With vdW-DF-cx, we obtain for hexagonal HfAl (space group P-6m2) (-2% uniaxial deformation along [1-100]) a density of electronic states g(E) within roughly 0.2 eV on either side of the Fermi level of 1.029 states/eV per atom, an average band velocity magnitude at EF of 3.874 10⁵ m/s, a ΔE vs. the undeformed cell of 0.675 meV per atom and an applied uniaxial stress (σ > 0 for tension) of -0.829 GPa.
Calculations on cubic Sn2TiBiO6 (space group Fm-3m) with LDA yield a density of electronic states g(E) within roughly 0.2 eV on either side of the Fermi level of 0.199 states/eV per atom.
Calculations on a 2D sheet of W2NbS5Se with LDA yield a density of electronic states g(E) within roughly 0.2 eV on either side of the Fermi level of 0.353 states/eV per atom.
Calculations on hexagonal LaZn2 (space group P6/mmm) (3 GPa) with RPBE yield a density of electronic states g(E) within roughly 0.2 eV on either side of the Fermi level of 0.862 states/eV per atom and an average band velocity magnitude at EF of 3.953 10⁵ m/s.
Calculations on trigonal Fe5Pd (space group P-3m1) with revTPSS yield a density of electronic states g(E) within roughly 0.2 eV on either side of the Fermi level of 0.872 states/eV per atom, a near-EF spin polarization of -62.53 % and a maximum local spin moment of 2.841 Bohr magnetons.
Calculations on TaMoS2Te2 (space group P3m1) (+2.4% biaxial strain in the (0001) plane, other dimensions held) with optB86b-vdW yield a density of electronic states g(E) within roughly 0.2 eV on either side of the Fermi level of 0.553 states/eV per atom.
With r2SCAN+rVV10, we obtain for monoclinic HfSnP2Br2 (space group Pm) a density of electronic states g(E) within roughly 0.2 eV on either side of the Fermi level of 0.263 states/eV per atom.
Calculations on hexagonal PrHg2 (space group P6/mmm) (sheared by +2.4% between the [1-100] and [0001] axes) with SCAN (remark: not the ground state; doubtful: it relaxed to a cell whose proportions differ from the given one's by over 8%) yield a density of electronic states g(E) within roughly 0.2 eV on either side of the Fermi level of 1.129 states/eV per atom, an average band velocity magnitude at EF of 2.627 10⁵ m/s, a near-EF spin polarization of 65.37 %, a maximum local spin moment of 2.223 Bohr magnetons, a ΔE vs. the undeformed cell of -5.222 meV per atom and a shear stress σs of 0.481 GPa.